First-principles data

Calculations on TiWCo9Cu in R3m (-0.75% uniaxial strain along [1-100]) with EAM (force field) yield an energy relative to the unstrained cell of -0.013 meV/atom and a uniaxial stress, positive in tension of 0.061 GPa.
Calculations on Cs2MnF6 in P-3m1 (+2% biaxial strain in the (0001) plane, other dimensions held) with PET-OMat-S (machine-learned potential) yield an energy relative to the unstrained cell of 2.395 meV/atom and a mean in-plane stress, positive in tension of 0.941 GPa.
With MACE-MPA-0 (machine-learned potential), we obtain for TaCu2 in Fd-3m (+1.6% biaxial strain in the (110) plane, other dimensions held) an energy relative to the unstrained cell of 7.603 meV/atom and a mean in-plane stress, positive in tension of 5.320 GPa.
Calculations on KAuPSe3 in C2/m (-1.2% uniaxial strain along [100]) with PBEsol yield an energy relative to the unstrained cell of 0.321 meV/atom and a uniaxial stress, positive in tension of -0.293 GPa.
With PBEsol, we obtain for LaLuO3 in P3m1 (+1.5% uniaxial strain along [11-20]) an energy relative to the unstrained cell of 0.285 meV/atom and a uniaxial stress, positive in tension of 0.549 GPa.
With r²SCAN, we obtain for Zr2PdMn3Al2 in P3m1 (-0.8% biaxial strain in the (10-10) plane) (remark: doubtful) an energy relative to the unstrained cell of 1.424 meV/atom and a mean in-plane stress, positive in tension of -1.623 GPa.
With PET-OMAD-S (machine-learned potential), we obtain for Al7Sb5As2 in R3m (-1% biaxial strain in the (0001) plane) an energy relative to the unstrained cell of 1.954 meV/atom and a mean in-plane stress, positive in tension of -1.152 GPa.
Calculations on Sr2CuWO6 in I4/m (-1.5% biaxial strain in the (100) plane) with CHGNet 0.3.0 (machine-learned potential) yield an energy relative to the unstrained cell of 2.979 meV/atom and a mean in-plane stress, positive in tension of -2.566 GPa.
With SevenNet-l3i5 (machine-learned potential), we obtain for AlAsO4 in C222_1 (-2% biaxial strain in the (001) plane) an energy relative to the unstrained cell of 1.763 meV/atom and a mean in-plane stress, positive in tension of -0.880 GPa.
With PET-MAD-S 1.6 (machine-learned potential), we obtain for Cd3Zn3Se5Te in P3m1 (+0.8% biaxial strain in the (0001) plane) an energy relative to the unstrained cell of 0.976 meV/atom and a mean in-plane stress, positive in tension of 0.724 GPa.
Calculations on Cr5B3 in I4/mcm (-0.75% biaxial strain in the (001) plane) with PET-MAD-S 1.6 (machine-learned potential) yield an energy relative to the unstrained cell of 1.633 meV/atom and a mean in-plane stress, positive in tension of -3.922 GPa.
With PET-OMAD-S (machine-learned potential), we obtain for tetragonal CaTiO3 in I4/mcm (+1.6% uniaxial strain along [100]) an energy relative to the unstrained cell of 2.034 meV/atom and a uniaxial stress, positive in tension of 3.653 GPa.
Calculations on Rb2K2AuBr2Cl in P2/m (+1.2% biaxial strain in the (001) plane) with PET-OMAD-S (machine-learned potential) yield an energy relative to the unstrained cell of 0.601 meV/atom and a mean in-plane stress, positive in tension of 0.216 GPa.
Calculations on stannite Cu2ZnGeS4 (+2% uniaxial strain along [001]) with PET-OMat-S (machine-learned potential) yield an energy relative to the unstrained cell of 1.445 meV/atom and a uniaxial stress, positive in tension of 1.240 GPa.
Calculations on Ga7P4Sb3 in R3m (+1.5% biaxial strain in the (11-20) plane, other dimensions held) with r²SCAN yield an energy relative to the unstrained cell of 5.091 meV/atom and a mean in-plane stress, positive in tension of 2.369 GPa.
With MEAM (force field), we obtain for L10 CoPt (-2.25% biaxial strain in the (001) plane, other dimensions held) an energy relative to the unstrained cell of 25.62 meV/atom and a mean in-plane stress, positive in tension of -14.41 GPa.
With SevenNet-l3i5 (machine-learned potential), we obtain for Y2Pt2In in P4/mbm (+3% biaxial strain in the (001) plane) an energy relative to the unstrained cell of 13.30 meV/atom and a mean in-plane stress, positive in tension of 3.174 GPa.
Calculations on In4BNP4 in R3m (-3.6% uniaxial strain along [0001]) with N12 yield an energy relative to the unstrained cell of 13.85 meV/atom and a uniaxial stress, positive in tension of -5.941 GPa.
Calculations on ordered Pb2CdTe2.5Se0.5 in C2/m (-1% biaxial strain in the (001) plane) with PBEsol yield an energy relative to the unstrained cell of 1.169 meV/atom and a mean in-plane stress, positive in tension of -0.614 GPa.
With MEAM (force field), we obtain for Co3Pt in I4/mmm (-4.5% uniaxial strain along [001]) an energy relative to the unstrained cell of 13.34 meV/atom and a uniaxial stress, positive in tension of -10.19 GPa.
With HSE06, we obtain for Fe6InSb in P4/mmm (+2.4% biaxial strain in the (001) plane) (remark: doubtful) an energy relative to the unstrained cell of 5.888 meV/atom and a mean in-plane stress, positive in tension of 2.301 GPa.
Calculations on ordered Zr0.75Ti0.25Se2 in Cmmm (+3% uniaxial strain along [010]) with PBEsol yield an energy relative to the unstrained cell of 8.875 meV/atom and a uniaxial stress, positive in tension of 3.783 GPa.
Calculations on W2SO5 in P4mm (+1.2% shear strain between [001] and [110]) with TM (remark: doubtful: it relaxed to a cell whose proportions differ from the given one's by over 8%) yield an energy relative to the unstrained cell of -0.244 meV/atom and a shear stress of 0.017 GPa.
Calculations on Ni3In2Te2 in C2/m (+1.5% biaxial strain in the (100) plane) with PET-OMAD-S (machine-learned potential) yield an energy relative to the unstrained cell of 2.507 meV/atom and a mean in-plane stress, positive in tension of 1.426 GPa.
Calculations on Ba4SnGe3O12 in P1 (-2% biaxial strain in the (001) plane) with r²SCAN (remark: doubtful: two programs disagree under PBEsol) yield an energy relative to the unstrained cell of 5.244 meV/atom.
Calculations on MnFe4Al3 in P4/mmm (+1% uniaxial strain along [001]) with LDA (remark: doubtful) yield an energy relative to the unstrained cell of 0.845 meV/atom and a uniaxial stress, positive in tension of 2.258 GPa.
With r²SCAN, we obtain for ordered GeSe0.25Te0.75 in Cm (+5.4% shear strain between [010] and [001]) an energy relative to the unstrained cell of 11.27 meV/atom and a shear stress of 2.463 GPa.
Calculations on Ni3Cu2Zn3 in Immm (+3% biaxial strain in the (001) plane) with PET-OMat-S (machine-learned potential) yield an energy relative to the unstrained cell of 17.69 meV/atom and a mean in-plane stress, positive in tension of 7.307 GPa.
With r²SCAN+D3(BJ), we obtain for ordered SbScSe1.5Te1.5 in R3m (-1% biaxial strain in the (0001) plane) an energy relative to the unstrained cell of 1.832 meV/atom and a mean in-plane stress, positive in tension of -1.024 GPa.
With r²SCAN, we obtain for Co4ZnSi3 in R3 (-1.6% biaxial strain in the (0001) plane) (remark: doubtful) an energy relative to the unstrained cell of 7.892 meV/atom.
With r²SCAN, we obtain for chalcopyrite CdSnAs2 in I-42d (+2% uniaxial strain along [100], other dimensions held) an energy relative to the unstrained cell of 2.472 meV/atom and a uniaxial stress, positive in tension of 1.523 GPa.
With PET-OMat-S (machine-learned potential), we obtain for ZrTi2Si2 in P4/mbm (-2% uniaxial strain along [001]) an energy relative to the unstrained cell of 2.629 meV/atom and a uniaxial stress, positive in tension of -2.610 GPa.